Computed values

Ge dangling bond (backed by three O) with added OH near the interface of GeO2 on Ge(001), 3.6 Å into the amorphous GeO2 from interface 2 by HSE06 (remark: one site in one model; the site was built around H, so may be tight; a lower structure may be missing; not checked against measurements) → binding energy (positive if bound) relative to a free OH radical (Fermi level at the VBM of Ge) 4.26 eV, binding energy (positive if bound) relative to a free OH radical (Fermi level at the CBM of Ge) 4.24 eV